According to HISS, a W dopant on a Hf site in baddeleyite-type HfO₂ (total spin moment of 0 μB in the +2 charge state and 1 μB in the +1 charge state) (remark: the host also self-traps holes; such values missed their lab check) has an emission FWHM at 0 K for hole capture in charge state +1 of 0.55 eV.